PrAlGe (space group I41md); r2SCAN; energy of formation: -0.78 eV per atom
C6H14Cl2N2O2Pt (space group Pc); r2SCAN+rVV10; energy of formation: -0.25 eV per atom
Ti4W2C3S3 (space group C2/c); r2SCAN; energy of formation: -1.01 eV per atom
LiBiO3 (lithium bismuthate) (space group Pccn); r2SCAN; energy of formation: -1.34 eV per atom
LiBe4P3 (space group R-3m); r2SCAN; energy of formation: -0.44 eV per atom
Ti5Pt4Ga (space group P4/mmm); r2SCAN; energy of formation: -0.90 eV per atom
Ca3GaN (space group Pm-3m); r2SCAN; energy of formation: -0.71 eV per atom
Ti5Ni4In (space group P4/m); r2SCAN; energy of formation: -0.36 eV per atom